Crystal	Symmetry	System	Theory	Remark	Result
InGaZnO4 in a low-density amorphous state at 5.24 g/cm³	-	11 non-hydroxyl O atoms (those within 4 Å of the defect) at interstitial H (charge -1; as a hydroxyl; nearest metals Ga at 2.3 Å, Zn at 2.6 Å, Ga at 2.7 Å, Ga at 3.0 Å and In at 3.6 Å)	r2SCAN	not checked against measurements; a learned potential made the glass; metals trap two of the electrons, and in HSE06 such forms are almost never as stable as charge +1; without the cell's charged background, about 0.2 eV higher per unit of positive charge	mean initial-state ΔEB(O 1s) relative to the same atoms with no defect -0.03 eV
W(NtBu)2(NMe2)2 adsorbed on bare Mo(110)	-	intact molecule, surface coverage 0.65 nm^-2	r²SCAN+rVV10	this method missed its lab check; partly dissociated, with a bond stretched by over 18%; at best metastable, as a reacted form is lower in r2SCAN+rVV10	ΔE_ads (negative means binding) -4.71 eV
gaseous NHCl2	-	name: dichloroamine	r²SCAN-D4//ωB97X-D3(BJ)	not checked against measurements	adiabatic ionization potential 9.31 eV; adiabatic EA (anion relaxes to weakly associated fragments) 2.46 eV; negative-ion vertical detachment energy (ion made up of loosely held fragments) 4.02 eV
α-cristobalite SiO2(101) with 4.9 single silanols per nm²	-	band of the O-H stretch of weakly hydrogen-bonded OH bonded to Si (the higher in wavenumber of 2 such; one mode per cell) at the reacting site after the step Hf-O-H* + ZrCl4 → Hf-O-ZrCl3* + HCl (earlier: HfCl4 binds at O-H and loses Cl as HCl, then H2O replaces the grafted group's Cl with OH, releasing HCl (three times)), 1.6 nm² cell	PBEsol	the product may have lower forms	⟨d⟩ of the stretching bonds 0.981 Å
AlN	P6_3mc, #186	(10-10) cleavage through a layer of substitutional As on N sites, wurtzite phase, As areal density 1.62 nm⁻², i.e. 1 per 4 in-plane primitive cells, no net charge, cleavage between atomic layers separated by 1.79 Å, mixed Al/N termination on each side	HSE06 on r²SCAN geometries	not checked against measurements; may depend on the slab's thickness	E_seg per As atom (bulk → relaxed cleavage surface, negative values weaken cohesion) -3.86 eV; relative change in relaxed W_sep vs. the pure crystal -21.4 %; relaxed W_sep (total for the two surfaces) 3.67 J/m^2
LiLaSn2	Cmcm, #63	at the r2SCAN equilibrium geometry, lattice constants ordered c < a < b	PBEsol	-	ballistic-limit conductance per cross-sectional area, current crossing the (001) plane 0.291 ×10¹⁵ S/m²; ballistic-limit conductance per cross-sectional area, current crossing the (100) plane 0.285 ×10¹⁵ S/m²; ballistic-limit conductance per cross-sectional area, current crossing the (010) plane 0.127 ×10¹⁵ S/m²; ballistic-limit conductance per cross-sectional area, current crossing the (110) plane 0.280 ×10¹⁵ S/m²; ballistic-limit conductance per cross-sectional area, current crossing the (101) plane 0.266 ×10¹⁵ S/m²; ballistic-limit conductance per cross-sectional area, current crossing the (011) plane 0.286 ×10¹⁵ S/m²
Ge–Si oxidation reaction between HO2⁻ and the GeH2(OH)–SiH3 molecular cluster model of SiGe in aqueous solution	-	explicit solvation by 3 extra waters, 1 molar etchant, oxidation in more than one elementary step	ωB97M-V/SMD//B3LYP-D4	this method missed its lab check; the change with temperature is unreliable; ωB97M-V's barriers for Ge and SiGe are far above those from measured etch rates	Gibbs free energy barrier at 80 °C (largest rise from the reactants or any preceding minimum) 43.8 kJ mol⁻¹; per-bond log10 TST rate (rate in s⁻¹) for 1 M etchant at T = 80 °C 6.4
Al/F co-substituted polar orthorhombic HfO2, Al at 3.12% of the cation sublattice and F at 1.56% of the anion sublattice	-	fully relaxed Hf31AlO63F supercell, one special quasi-random structure	HSE06	-	one third of the trace of the static dielectric tensor at fixed strain 20.9; long-axis (a) static dielectric constant, strain-clamped 18.1; clamped static relative permittivity along b 22.6; polar-axis (c) static dielectric constant, strain-clamped 22.0
the reaction IrF6(g) + 3/2 SiH4(g) → Ir(s) + 3/2 SiF4(g) + 3 H2(g)	-	-	rev-vdW-DF2	this method missed its lab check, putting depositions too far uphill	ΔE_elec of reaction -13.72 eV; Gibbs free energy of reaction at 200 °C and 1 bar partial pressure of each gas -14.79 eV; Gibbs free energy of reaction at 300 °C and 1 bar partial pressure of each gas -15.00 eV; Gibbs free energy of reaction at 400 °C and 1 bar partial pressure of each gas -15.21 eV
beta-Si3N4	-	B-on-Si substitution complexed with antisite Si on the N sublattice, charge +2, C1 symmetry, local vibrational mode: the highest of 2, mainly a stretch of N-B	HSE06 at r²SCAN's lattice	-	harmonic frequency 1272 1/cm
bare Ru(0001)	-	ordered monolayer of the amine C12H27N (R-NH2 → RNH2*, R = dodecyl), 3.97 molecules per nm², 1 per cell	rev-vdW-DF2	this kind of calculation missed its lab check; such changes were mostly too negative	work-function modification Δϕ due to the coating -2.68 eV
ZnTe	F-43m, #216	(110) antiphase boundary, after a lateral shift from the ideal structure, 2% in-plane biaxial compressive strain, fault spacing 31 Å	TASK on r²SCAN geometries	not checked against measurements	calculated band gap of the perfect crystal 2.666 eV
the aqueous reaction CH3C(O)OOH + GeHF(GeH3)2 → CH3COOH + GeHF(GeH3)(OGeH3)	-	undissociated molecules at 1 mol/L in pure water, no explicit solvent	PBE0-D3(BJ)/SMD//B3LYP-D4	checked against only a few measurements	Gibbs free energy change for the reaction at 25 °C -352.0 kJ mol⁻¹
amorphous multicomponent oxide with In, Ga and Zn cations in a mole ratio of 1:3:6	-	O atom (bonded to 1 In, 1 Ga and 1 Zn at 1.78 to 2.08 Å), pristine structure from quench run 2	r²SCAN with semicore states	such values missed their lab check; a learned potential made the glass	¹⁷O QCC (C_Q) 5.30 MHz
Li adatom on free-standing monolayer 2H-WSe2	-	-	rev-vdW-DF2	-	favoured charge state q for EF in the middle of the gap 1 e
3C-SiC	F-43m	interstitial Mg, charge +2	r2SCAN	-	on-site IFC of Mg (isotropic) 30.1 eV/Å²